When cubic holmium monosulfide [Fm-3m] is calculated with r2SCAN, the unscreened plasma energy of free electrons is 7.21 eV, the lowest plasmon is 3.16 eV, the width of clear window above plasmon is 0.00 eV, the plasmonic quality −ε1/ε2 at 633 nm is 4.9, the sunlight absorbed by an opaque piece is 18 % and the daylight through a 10 nm film is 75 %.
We ran r2SCAN+rVV10 on triclinic C₁₇H₁₂N₂O [P-1] and found that its field gradient Vzz (O) is 17.0 ×10²¹ V/m², its field gradient's asymmetry (O) is 0.57, its quadrupole coupling size (O) is 10.5 MHz and its highest NQR line (O) is 3.00 MHz.